Within optB88-vdW on rev-vdW-DF2 geometries, an ordered monolayer of the alcohol C18H38O (R-OH → RO* + ½ H2, R = octadecyl) on unmodified cobalt (0001) (areal density 3.81 nm⁻², 1-molecule supercell) (remark: not checked against measurements; uncertain by about 0.2 μB) is found to have a m_spin(coated FM slab) − m_spin(uncoated FM slab) of 0.0 μB per molecule.

An ordered monolayer of the alkyne C20H38 (R-C≡CH → RCC* + ½ H2, R = octadecyl) on unmodified nickel (111) (areal density 5.5 nm⁻², 2-molecule supercell) was studied in r2SCAN+rVV10 on rev-vdW-DF2 geometries (remark: not checked against measurements; uncertain by about 0.2 μB), where its m_spin(coated FM slab) − m_spin(uncoated FM slab) equals -1.1 μB per molecule.